Simulation summary

r2SCAN+rVV10 run on amorphous SiO2 with 4.1 OH per nm², reaction O-H* + AlCl3 → O-AlCl2* + HCl at a full inhibitor layer of (dimethylamino)trimethylsilane (bound by SiMe3(NMe2) + H* → SiC3H9* + C2H7N; 2.8 per nm²), 1.45 nm² cell (remark: one patch of a glass that a learned potential made; the slab has a lower form) finished: H–Cl distance between the reacting atoms in the transition state = 1.32 angstrom, Al–O distance between the reacting atoms in the transition state = 1.83 angstrom, O–H distance between the reacting atoms in the transition state = 1.73 angstrom, Al–Cl distance between the reacting atoms in the transition state = 2.45 angstrom
r2SCAN+rVV10 run on hydroxylated (-111) surface of monoclinic ZrO2, with 4.5 bridging OH groups per nm², reaction [C4H10O3P]H* + MoCl5 → [C4H10O3P]MoCl4* + HCl at a full inhibitor layer of butylphosphonic acid (bound by BuPO3H2 + OH* → PC4H10O3* + H2O; 4.5 per nm²), less one molecule per cell,, slab cell with a surface area of 1.33 nm² (remark: an unconfirmed saddle; the reference layer relaxed to a lower form) finished: H–Cl distance between the reacting atoms in the transition state = 1.46 angstrom, Mo–O distance between the reacting atoms in the transition state = 2.05 angstrom, O–H distance between the reacting atoms in the transition state = 1.34 angstrom, Mo–Cl distance between the reacting atoms in the transition state = 2.60 angstrom